DFT results

a-Si3N4 surface bearing 4.3 NH2 groups and 4.3 NH groups per nm², reaction Ru(tmm)(CO)3 → Ru(tmm)(CO)2* + CO (Ru(tmm)(CO)3 = tricarbonyl(trimethylenemethane)ruthenium) at a full inhibitor layer of 1,2-ethanedithiol (bound by ethanedithiol + NH2* → C2H5S2* + NH3; 3.4 per nm²), less one molecule per cell,, cell footprint 1.16 nm²
functional: r2SCAN+rVV10
remark: not checked against measurements; its edge-sharing tetrahedra may be unusually reactive; one patch of a glass that a learned potential made; the reference layer relaxed to a lower form; the slab has a lower form
ΔEr for forming the adsorbed products from the non-interacting reactants: 0.63 eV
ΔEr for non-interacting reactants going to non-interacting products: 0.82 eV

hydroxylated rutile SnO2 (110) slab with 4.7 terminal OH/nm² and 4.7 bridging OH/nm², bis(cyclopentadienyl)ruthenium adsorbed, at a gas pressure of 10 Pa, in a 1.29 nm² simulation cell
functional: transition-state theory on r2SCAN+rVV10
remark: not checked against measurements; an electron probably moves on adsorption; sensitive to the slab's thickness
base-10 logarithm of the equilibrium fractional coverage of the intact adsorbate at 250 °C, without reactions: -6.5

Si0.5Ge0.5(100)-(2×1) with the dangling bond of each dimer atom saturated by one H, reaction Ge-H* + Ru(tmm)(CO)3 → Ge-Ru(CO)3(tmm·H)* (Ru(tmm)(CO)3 = tricarbonyl(trimethylenemethane)ruthenium), at a gas pressure of 10 Pa, in a 1.22 nm² simulation cell
functional: transition-state theory on optB88-vdW//r2SCAN+rVV10
remark: r2SCAN+rVV10 missed its lab check on sticking probabilities; a higher saddle may lie on the way; an unconfirmed saddle; from a constrained structure, not a true saddle; one random arrangement of the alloy
Arrhenius activation energy of the reaction from the adsorbed state at 250 °C: 1.36 eV
log10 of the rate constant from the adsorbed state in s⁻¹ at 250 °C: 0.3
log kb (base 10, backward reaction, s⁻¹) at 250 °C: -4.2
log10 of the reaction probability at 250 °C: -12.3

GaN(0001) fully covered by OH and H2O in a 3:1 ratio, one per top Ga site, inhibitor layer of butanethiol (bound by BuSH + OH* → C4H9S* + H2O), cell footprint 1.05 nm²
functional: optB88-vdW//r2SCAN+rVV10
remark: r2SCAN+rVV10 missed its lab check on layers' densities and losses; another form might fill its gaps; the slab has a lower form; this layer may not form
areal density at saturation (limit: no sites left, or further molecules bound more than 0.6 eV less strongly than the first): 2.9 molecules per nm²

clean Cu(100), MoCl5 adsorbed on a full inhibitor layer of butanethiol (bound by BuSH → C4H9S* + ½ H2; 5.9 per nm²), less one molecule per cell,, at a gas pressure of 10 Pa, in a 1.01 nm² simulation cell
functional: transition-state theory on r2SCAN+rVV10
remark: not checked against measurements; it binds more strongly between the inhibitors; the adsorbed precursor is ionized, so this holds only at about one per cell; the reference layer relaxed to a lower form; with estimated vibrations
base-10 logarithm of the equilibrium fractional coverage of the intact adsorbate at 400 °C, without reactions: -0.1

clean W(110), reaction [C8H17S]* + HfCl4 → Cl* + [C8H17S]HfCl3* at a full inhibitor layer of 1-octanethiol (bound by OctSH → C8H17S* + ½ H2; 6.1 per nm²), less one molecule per cell,, at a gas pressure of 10 Pa, in a 1.48 nm² simulation cell
functional: transition-state theory on r2SCAN+rVV10
remark: not checked against measurements; from a constrained structure, not a true saddle; the product can fall back, so it assumes a further step that takes 1 s; the top may be a constrained point on the way into the layer; with estimated vibrations
log10(net TOF / s⁻¹) at 150 °C, without competing reactions: -15.4
log10(net TOF / s⁻¹) at 250 °C, without competing reactions: -13.8
log10(net TOF / s⁻¹) at 350 °C, without competing reactions: -13.8

clean Rh(111), reaction [C5H14NSi]* + Hf(NMe2)4 → NMe2* + [C5H14NSi]Hf(NMe2)3* (Hf(NMe2)4 = tetrakis(dimethylamido)hafnium) at a full inhibitor layer of (dimethylamino)trimethylsilane (bound by SiMe3(NMe2) → SiC5H14N* + ½ H2; 2.0 per nm²), cell footprint 0.99 nm²
functional: optB88-vdW//r2SCAN+rVV10
remark: not checked against measurements; from a constrained structure, not a true saddle; its electronic state is in doubt; r2SCAN+rVV10's magnetism here may be an artefact
transition-state energy referenced to the reactants at infinite separation: 2.81 eV
activation barrier from the adsorbed state: 4.07 eV

clean C54-TiSi2(001) surface, reaction Ru(PhEt)(Et-chd) → Ru(PhEt)* + Et-chd* (with further changes of bonds; Ru(PhEt)(Et-chd) = (1-ethyl-1,4-cyclohexadiene)(ethylbenzene)ruthenium), at a gas pressure of 10 Pa, in a 1.57 nm² simulation cell
functional: transition-state theory on rev-vdW-DF2//r2SCAN+rVV10
remark: this method missed its lab check on sticking probabilities; a higher saddle may lie on the way; crowded by its periodic images; other bonds change too; the adsorbed molecule has a nearly broken bond; the saddle may be that of another motion; the slab has a lower form
log10 of the rate constant from the adsorbed state in s⁻¹ at 250 °C: 7.9

clean TiN(100), reaction Mo(CO)6 → Mo(CO)5* + CO* at a full inhibitor layer of pyridine (bound by pyridine → C5H4N* + ½ H2; 4.5 per nm²), at a gas pressure of 10 Pa, in a 1.78 nm² simulation cell
functional: transition-state theory on optB88-vdW//r2SCAN+rVV10
remark: not checked against measurements; from a constrained structure, not a true saddle; its electronic state is in doubt; the inhibitors move aside, over an unknown barrier; with estimated vibrations
Arrhenius activation energy of the reaction from the adsorbed state at 250 °C: 4.34 eV
log10 of the rate constant from the adsorbed state in s⁻¹ at 250 °C: -31.2

OH-terminated amorphous HfO2 (6.7 OH nm⁻²), tetrakis(dimethylamido)hafnium adsorbed on a full inhibitor layer of 1-hexyne (bound by BuCCH + OH* → C6H9* + H2O; 5.0 per nm²), cell footprint 1.19 nm²
functional: transition-state theory on r2SCAN+rVV10
remark: not checked against measurements; one patch of a glass that a learned potential made; with estimated vibrations
Arrhenius E_des for intact molecular desorption at 250 °C: 0.68 eV
log10 of the desorption prefactor of the molecularly adsorbed species in s⁻¹ at 250 °C: 19.1
log10 of the rate coefficient for molecular desorption in s⁻¹ at 150 °C: 11.0
log10 of the rate coefficient for molecular desorption in s⁻¹ at 250 °C: 12.6

clean Mo(110), reaction [C12H28NSi]* + MoO2Cl2 → Cl* + [C12H28NSi]MoO2Cl* at a full inhibitor layer of (dimethylamino)dimethyl(octyl)silane (bound by SiMe2(nOct)(NMe2) → SiC12H28N* + ½ H2; 2.6 per nm²), cell footprint 1.54 nm²
functional: rev-vdW-DF2//r2SCAN+rVV10
remark: not checked against measurements; the top may be a constrained point on the way into the layer
transition-state energy referenced to the reactants at infinite separation: 0.33 eV

clean Ru(0001), H2 adsorbed on a full inhibitor layer of diethyl sulfide (bound by Et2S → C2H5S* + C2H5*; 2.5 per nm²), cell footprint 1.57 nm²
functional: transition-state theory on r2SCAN+rVV10
remark: this method missed its lab check on layers' densities and losses; a bond of the adsorbed molecule is much longer than in the gas; the reference surface relaxed to a lower form
Arrhenius E_des for intact molecular desorption at 250 °C: 0.52 eV
log10 of the desorption prefactor of the molecularly adsorbed species in s⁻¹ at 250 °C: 14.5
log10 of the rate coefficient for molecular desorption in s⁻¹ at 150 °C: 8.3
log10 of the rate coefficient for molecular desorption in s⁻¹ at 250 °C: 9.5
log10 of the rate coefficient for molecular desorption in s⁻¹ at 350 °C: 10.3
log10 of the rate coefficient for molecular desorption in s⁻¹ at 450 °C: 10.9